Calculated properties

barite-type BaSeO4, hole carriers by HSE06+SOC (remark: The holes are so heavy that they may hop rather than move in bands, which the calculation assumes) → Seebeck coefficient at 600 K and a carrier concentration of 1e+18 cm⁻³ 824 uV/K, Seebeck coefficient at 600 K and a carrier concentration of 1e+19 cm⁻³ 625 uV/K, Seebeck coefficient at 600 K and a carrier concentration of 1e+20 cm⁻³ 427 uV/K, Seebeck coefficient at 600 K and a carrier concentration of 1e+21 cm⁻³ 232 uV/K
Cu3PO4 (P-43m, no. 215), electrons as charge carriers by HSE06+SOC → Seebeck coefficient at 600 K and a carrier concentration of 1e+18 cm⁻³ -483 uV/K, Seebeck coefficient at 600 K and a carrier concentration of 1e+19 cm⁻³ -288 uV/K, Seebeck coefficient at 600 K and a carrier concentration of 1e+20 cm⁻³ -116 uV/K
La5B4N9 (Pbcm), holes by HSE06 → Seebeck coefficient at 600 K and a carrier concentration of 1e+18 cm⁻³ 672 uV/K, Seebeck coefficient at 600 K and a carrier concentration of 1e+19 cm⁻³ 474 uV/K, Seebeck coefficient at 600 K and a carrier concentration of 1e+20 cm⁻³ 278 uV/K, Seebeck coefficient at 600 K and a carrier concentration of 1e+21 cm⁻³ 92 uV/K
ScCuSi (P-62m, no. 189), electrons as charge carriers by HSE06+SOC → Seebeck coefficient at 600 K and a carrier concentration of 1e+18 cm⁻³ -16 uV/K, Seebeck coefficient at 600 K and a carrier concentration of 1e+19 cm⁻³ -16 uV/K, Seebeck coefficient at 600 K and a carrier concentration of 1e+20 cm⁻³ -16 uV/K, Seebeck coefficient at 600 K and a carrier concentration of 1e+21 cm⁻³ -9 uV/K